Simulation summary

Formula  Method  Remark  Single-path rate of place exchange between adatom and surface atom at 25 °C [s⁻¹]  Single-path rate of place exchange between adatom and surface atom at 100 °C [s⁻¹]  Single-path rate of place exchange between adatom and surface atom at 250 °C [s⁻¹]  Single-path rate of place exchange between adatom and surface atom at 400 °C [s⁻¹]
W/Pt(111) (single adatom, 1.5% biaxial compression)  transition-state theory on PBEsol with r2SCAN+rVV10's prefactor  not checked against measurements; the prefactor is assumed, and may be tenfold off  3.5e-08  0.00038  15  5500
single Nb adatom on the Cu(100) surface  transition-state theory on RPBE with r2SCAN+rVV10's prefactor  the same calculation in r2SCAN+rVV10 missed its lab check on barriers; the prefactor is assumed, and may be tenfold off  1600  110000  1.5e+07  2.3e+08
single Ag adatom on the Al(100) surface  transition-state theory on PBEsol with r2SCAN+rVV10's prefactor  the same calculation in r2SCAN+rVV10 missed its lab check on barriers; the prefactor is assumed, and may be tenfold off  520000  1.2e+07  4.2e+08  3e+09
single Cu adatom on Mo(110) with Au in a quarter of its top layer  transition-state theory on r2SCAN+rVV10  not checked against measurements; the added element's arrangement is assumed; the prefactor is assumed, and may be tenfold off  22000  1.4e+06  1.7e+08  2.5e+09
a single Cr adatom on Rh(100)  transition-state theory on PBEsol with r2SCAN+rVV10's prefactor  the same calculation in r2SCAN+rVV10 missed its lab check on barriers; functionals disagree on its spin; the prefactor is assumed, and may be tenfold off  0.43  170  160000  6.9e+06